DFT results

Formula, Symmetry, Case, Method, Work function [eV]
Hf5B6, Cmmm, "(021) surface, ending in Hf over B", r2SCAN, 3.8
CaMg2Ag, Cmcm, "(001) surface, ending in Mg over CaAg", r2SCAN, 3.3
Y3ZnAl2(100), P4/mmm, terminated by 3 Y over ZnAl2, r2SCAN, 3.2
Sc2IrPt(100), P4/mmm, terminated by 2 Sc over IrPt, r2SCAN, 3.7